DFT results

Ge on Si's site with added H near the interface of nitrided SiO2 on the polar faces of 4H-SiC, 3.2 Å deep on the 4H-SiC side of interface 1, nitrided SiO$_2$/Si-face 4H-SiC(0001) by DFT-r2SCAN (remark: one site in one model; the same calculation in HSE06 missed its lab check) => (+1/-1) charge transition level above the VBM of 4H-SiC 1.65 eV